{"formula": "a-Si0.87Al0.07Ca0.06O0.331N1.049", "xc": "r²SCAN with HSE06's shift", "remark": "a learned potential made the glass", "computed Tauc gap [eV]": 4.738, "n(633 nm)": 1.923}
{"formula": "amorphous 53Al2O3–39B2O3–8Li2O (mol%)", "xc": "r²SCAN with HSE06's shift", "remark": "a learned potential made the glass", "computed Tauc gap [eV]": 6.511, "n(633 nm)": 1.594}
{"formula": "a-Ge20P12In8Se60", "xc": "r²SCAN with HSE06's shift", "remark": "a learned potential made the glass; this method failed a lab check: Tauc gap, between like materials", "computed Tauc gap [eV]": 1.555}
{"formula": "amorphous Ge21Te58Se21", "xc": "r²SCAN with HSE06's shift", "remark": "a learned potential made the glass; this method failed a lab check: Tauc gap, between like materials", "computed Tauc gap [eV]": 0.786}
{"formula": "amorphous Si35Al34Na31 oxide", "xc": "r²SCAN with HSE06's shift", "remark": "a learned potential made the glass", "computed Tauc gap [eV]": 5.755, "n(633 nm)": 1.525}
{"formula": "a-Si15Sb9Te76", "xc": "r²SCAN with HSE06's shift", "remark": "a learned potential made the glass; this method failed a lab check: Tauc gap, between like materials", "computed Tauc gap [eV]": 0.813}
{"formula": "amorphous 40GeO2-40ZrO2-20HfO2 (mol%)", "xc": "r²SCAN with HSE06's shift", "remark": "a learned potential made the glass", "computed Tauc gap [eV]": 5.177, "n(633 nm)": 1.999}
{"formula": "a-Si0.52Al0.37B0.11O0.67N0.726", "xc": "r²SCAN with HSE06's shift", "remark": "a learned potential made the glass", "computed Tauc gap [eV]": 4.806, "n(633 nm)": 1.845}